First-principles data

We ran DFT-r2SCAN on PtCo₃Pd₃Mn (P4mm) and found that its near-Fermi-level density of states (DOS, window half-width ≈ 0.2 eV) is 0.656 states/eV per atom, its spin polarisation of the electronic states near the Fermi level is -58.09 % and its highest spin moment of any atom is 3.970 Bohr magnetons.
We ran r2SCAN+rVV10 on Ta₂PtS₂Se₄ (P3m1) and found that its near-Fermi-level density of states (DOS, window half-width ≈ 0.2 eV) is 0.690 states/eV per atom.
When a 2D form of ordered W₀.₅Mo₀.₅Te₂ is calculated with optB86b-vdW, the near-Fermi-level density of states (DOS, window half-width ≈ 0.2 eV) is 0.159 states/eV per atom.
When HfVNb2N2 (Amm2) is calculated with optB86b-vdW, the near-Fermi-level density of states (DOS, window half-width ≈ 0.2 eV) is 0.738 states/eV per atom.
When PtMoSe₂Te₂ (Cm) is calculated with r2SCAN+rVV10, the near-Fermi-level density of states (DOS, window half-width ≈ 0.2 eV) is 0.558 states/eV per atom.
When TiReFe4 (F-43m) (on the lattice of TiMnFe4) is calculated with DFT-r2SCAN, the near-Fermi-level density of states (DOS, window half-width ≈ 0.2 eV) is 0.597 states/eV per atom, the spin polarisation of the electronic states near the Fermi level is 3.21 % and the highest spin moment of any atom is 2.605 Bohr magnetons.
When Cu₃Pd₅ (P4/mmm) (shear strain of +1.5% between the [100] and [001] directions) is calculated with rVV10, the near-Fermi-level density of states (DOS, window half-width ≈ 0.2 eV) is 1.093 states/eV per atom.
We ran WC on Pb₃NiSr (I4mm) (at the lattice parameters of SrNiGe₃) and found that its near-Fermi-level density of states (DOS, window half-width ≈ 0.2 eV) is 0.236 states/eV per atom.